Formula & Case & Theory & Remark & Result \\
\hline
N$_{2}$H$_{4}$ adsorbate on a clean NiSi(010) substrate, space group Pnma (No. 62, standard setting), b shortest & undissociated, 0.89 molecules/nm² & r2SCAN+rVV10 & the thin slab distorts; the surface is metastable, as it has a lower form; at best metastable, as a reacted form is lower in r2SCAN+rVV10 & net QTAIM charge of the adsorbate -0.06 e; adsorbate-induced work-function shift, Δφ -0.43 eV \\
CH$_{2}$C(CH$_{2}$)CH$_{2}$O/Ru(0001) adsorption system & - & rev-vdW-DF2 & - & net atoms-in-molecules (AIM) charge of the adsorbate -0.92 e; Δφ on adsorption at 1.02 nm² per adsorbate -0.88 eV; top harmonic vibrational frequency of the adsorbed species 2953 cm-1 \\
GaEt3 adsorbed on bare Si0.5Ge0.5(100), with buckled dimers (p(2×2)) & undissociated, 0.82 molecules/nm² & r2SCAN+rVV10 & one random arrangement of the alloy; at best metastable, as a reacted form is lower in r2SCAN+rVV10 & net QTAIM charge of the adsorbate -0.14 e; change in vacuum level on adsorption -0.11 eV \\
SiH3 adsorbed on bare NiAl(110) & coverage 1.08 per nm², intact & r2SCAN+rVV10 & - & net QTAIM charge of the adsorbate -0.12 e; adsorbate-induced work-function shift, Δφ -0.13 eV; modulus of the adsorbate's Hirshfeld-projected spin magnetic moment 0.00 μB \\
SiBrCl$_{2}$ adspecies on the Si termination of tetragonal WSi$_{2}$(112) & - & rev-vdW-DF2 & some starts fell apart, so it may be short-lived & net atoms-in-molecules (AIM) charge of the adsorbate -0.29 e; Δφ on adsorption at 1.24 nm² per adsorbate 0.37 eV; top harmonic vibrational frequency of the adsorbed species 535 cm-1 \\
hexafluorobutadiene adsorbed on bare Mo(110) & undissociated, 0.89 molecules/nm² & r2SCAN+rVV10 & at best metastable, as a reacted form is lower in r2SCAN+rVV10 & net QTAIM charge of the adsorbate -1.82 e; adsorbate-induced work-function shift, Δφ 0.38 eV \\
CHCHCHCHCO/Rh(111) adsorption system & - & rev-vdW-DF2 & - & net atoms-in-molecules (AIM) charge of the adsorbate -0.59 e; Δφ on adsorption at 1.01 nm² per adsorbate -0.61 eV; top harmonic vibrational frequency of the adsorbed species 3063 cm-1 \\
AlMe2Cl adsorbed on fluorinated anatase TiO2(001), with 4.7 terminal F per nm² & undissociated, 0.78 molecules/nm² & r2SCAN+rVV10 & the real surface's reconstruction is left out & net QTAIM charge of the adsorbate 0.21 e; change in vacuum level on adsorption -0.29 eV \\
TiCl$_{4}$ on the hydroxylated (111) surface of cubic bixbyite In$_{2}$O$_{3}$, 3.4 bridging OH nm⁻² & undissociated, 0.56 molecules/nm² & r2SCAN+rVV10 & a bond of the surface opens & net QTAIM charge of the adsorbate -0.45 e; change in vacuum level on adsorption 0.93 eV \\
EtSH adsorbed on fluorinated monoclinic HfO2(-111), with 18.3 F per nm² & undissociated, 0.76 molecules/nm² & r2SCAN+rVV10 & the surface is metastable, as it has a lower form; a bond of the surface opens & net QTAIM charge of the adsorbate 0.16 e; change in vacuum level on adsorption -0.60 eV \\
SiH$_{4}$ on the rutile SnO$_{2}$(110) facet, hydroxylated with 4.7 terminal and 4.7 bridging OH per nm² & undissociated, 0.78 molecules/nm² & r2SCAN+rVV10 & - & net QTAIM charge of the adsorbate 0.01 e; change in vacuum level on adsorption 0.06 eV \\
CO on amorphous SiO$_{2}$ with fluorine at 4.1 per nm² & undissociated, 0.69 molecules/nm² & r2SCAN+rVV10 & one small patch, and a learned potential made the glass; the surface is metastable, as it has a lower form & net QTAIM charge of the adsorbate 0.00 e; change in vacuum level on adsorption -0.01 eV \\
trisilylamine adsorbed on Si(100)-(2×1), with one OH and one H on each dimer, and every OH on the same side of the row & undissociated, 0.85 molecules/nm² & r2SCAN+rVV10 & - & net QTAIM charge of the adsorbate 0.02 e; change in vacuum level on adsorption 0.06 eV \\
NH$_{2}$ adsorbate on β-phase Si$_{3}$N$_{4}$(0001) with 6.0 F and 6.0 NH per nm² & undissociated, 0.67 molecules/nm² & r2SCAN+rVV10 & - & net QTAIM charge of the adsorbate 0.03 e; change in vacuum level on adsorption -0.37 eV; modulus of the adsorbate's Hirshfeld-projected spin magnetic moment 0.95 μB \\
CH2C adsorbed on Si/Ti-terminated C54-TiSi2(131) (axes a < b < c) & - & rev-vdW-DF2 & - & net atoms-in-molecules (AIM) charge of the adsorbate -1.63 e; Δφ on adsorption at 1.11 nm² per adsorbate -0.12 eV; top harmonic vibrational frequency of the adsorbed species 3063 cm-1 \\
CoCp(CO)2 adsorbed on fluorinated α-Al2O3(0001), with 15.3 bridging F per nm² & undissociated, 0.73 molecules/nm² & r2SCAN+rVV10 & - & net QTAIM charge of the adsorbate 0.03 e; change in vacuum level on adsorption -0.29 eV \\
BN(C(CH$_{3}$)(NCH$_{3}$))(CH$_{3}$) on Ni(111) & - & rev-vdW-DF2 & - & net atoms-in-molecules (AIM) charge of the adsorbate 0.10 e; Δφ on adsorption at 0.85 nm² per adsorbate -1.91 eV; top harmonic vibrational frequency of the adsorbed species 3080 cm-1 \\
BCl$_{3}$/fluorinated β-Ga$_{2}$O$_{3}$(010) (F_t 2.9 nm⁻², F_br 8.7 nm⁻²) & undissociated, 0.73 molecules/nm² & r2SCAN+rVV10 & the surface is metastable, as it has a lower form & net QTAIM charge of the adsorbate 0.26 e; change in vacuum level on adsorption -0.29 eV \\
CH$_{3}$F(ads) on clean W(110) & undissociated, 0.88 molecules/nm² & r2SCAN+rVV10 & - & net QTAIM charge of the adsorbate -0.04 e; adsorbate-induced work-function shift, Δφ -0.72 eV \\
Ti(CH2)(CH3)Cp2 adsorbed on Al-terminated Al3Ti(110) & - & rev-vdW-DF2 & - & net atoms-in-molecules (AIM) charge of the adsorbate -1.07 e; Δφ on adsorption at 1.87 nm² per adsorbate -0.64 eV; top harmonic vibrational frequency of the adsorbed species 3164 cm-1 \\
SbMe3 adsorbed on bare Cu(111) & undissociated, 1.14 molecules/nm² & r2SCAN+rVV10 & - & net QTAIM charge of the adsorbate 0.28 e; adsorbate-induced work-function shift, Δφ -1.24 eV \\
Ti(NH$_{2}$)Cl/TiN(100) with mixed N/Ti termination & - & rev-vdW-DF2 & - & net atoms-in-molecules (AIM) charge of the adsorbate -0.09 e; Δφ on adsorption at 1.07 nm² per adsorbate 0.23 eV; top harmonic vibrational frequency of the adsorbed species 3439 cm-1 \\
ZrCl4 adsorbed on hydroxylated wurtzite ZnO(10-10), with 3.0 terminal OH, 3.0 bridging OH and 3.0 H2O per nm² & coverage 0.75 per nm², intact & r2SCAN+rVV10 & a bond of the surface opens & net QTAIM charge of the adsorbate -0.14 e; change in vacuum level on adsorption 1.55 eV \\
atomic Cl adsorbed on fluorinated MgO(111), with 13.1 bridging F per nm² & coverage 1.09 per nm² & r2SCAN+rVV10 & - & net QTAIM charge of the adsorbate -0.03 e; change in vacuum level on adsorption 0.15 eV; modulus of the adsorbate's Hirshfeld-projected spin magnetic moment 0.94 μB \\
Al(CH$_{3}$)$_{3}$I adsorbed on the (110) facet of Al$_{3}$Ta with Al as the terminating layer & - & rev-vdW-DF2 & - & net atoms-in-molecules (AIM) charge of the adsorbate -0.80 e; Δφ on adsorption at 1.4 nm² per adsorbate 0.57 eV; top harmonic vibrational frequency of the adsorbed species 3026 cm-1 \\
CO2 adsorbed on 4H-SiC(0001), with one OH on each top Si atom & coverage 1.02 per nm², intact & r2SCAN+rVV10 & an idealized termination & net QTAIM charge of the adsorbate -0.01 e; change in vacuum level on adsorption -0.02 eV \\
carbon adatom on Si-terminated PtSi(011) (axes chosen so that b < a < c) & - & rev-vdW-DF2 & - & net atoms-in-molecules (AIM) charge of the adsorbate -1.64 e; Δφ on adsorption at 1.58 nm² per adsorbate -0.04 eV; top harmonic vibrational frequency of the adsorbed species 787 cm-1 \\
N$_{2}$H$_{4}$ on the (111) surface of iridium precovered with 3.9 NH species per nm² & slab area 1.03 × 10⁻¹⁴ cm² per cell & rev-vdW-DF2 & the layer has a lower arrangement that the search missed; the search may have missed a lower arrangement of the layer & net atoms-in-molecules (AIM) charge of the adsorbate 0.19 e; ΔWF on adsorption -0.32 eV; top harmonic vibrational frequency of the adsorbed species 3377 cm-1 \\
CH$_{3}$CH(CH$_{3}$)N adsorbed on the (111) facet of CoSi$_{2}$ with Si as the terminating layer & - & rev-vdW-DF2 & - & net atoms-in-molecules (AIM) charge of the adsorbate -1.02 e; Δφ on adsorption at 1.12 nm² per adsorbate -0.50 eV; top harmonic vibrational frequency of the adsorbed species 3017 cm-1 \\
AlHI adsorbed on Al/Ir-terminated IrAl(110) & - & rev-vdW-DF2 & a bond is so stretched that an adsorbate may be little more than its pieces; some starts fell apart, so it may be short-lived & net atoms-in-molecules (AIM) charge of the adsorbate 0.99 e; Δφ on adsorption at 1.02 nm² per adsorbate -0.05 eV; top harmonic vibrational frequency of the adsorbed species 1960 cm-1 \\
C2H6 adsorbed on bare Ge(100), with buckled dimers (p(2×2)) & coverage 0.78 per nm², intact & r2SCAN+rVV10 & - & net QTAIM charge of the adsorbate -0.02 e; change in vacuum level on adsorption -0.13 eV \\
adsorbed CHNH$_{2}$ on the Ni-terminated (100) surface of δ-Ni$_{2}$Si (axis convention b < a < c) & - & rev-vdW-DF2 & - & net atoms-in-molecules (AIM) charge of the adsorbate -0.58 e; Δφ on adsorption at 1.05 nm² per adsorbate -0.84 eV; top harmonic vibrational frequency of the adsorbed species 3456 cm-1 \\